Calculated properties

compound & symmetry & method & result \\
\hline
Sn3NbS3Se5 & P3m1 & r²SCAN+rVV10 & D_calc 5.390 g cm⁻³; mean nearest-neighbor separation 2.621 angstrom; a 3.696 angstrom; unit-cell parameter c 24.48 angstrom; mean bond length between the Nb site and its 6 nearest neighbours 2.593 angstrom \\
Rb2Na2Au2SbP & Pm & DFT (PBEsol) & absorption edge at α = 10 μm⁻¹ 1.409 eV; reflectivity R(λ = 589 nm) 39.70 %; index of refraction n for 589 nm light 3.765; optical constant k at λ = 589 nm 1.506; index of refraction n for 193 nm light 1.047; optical constant k at λ = 193 nm 1.321 \\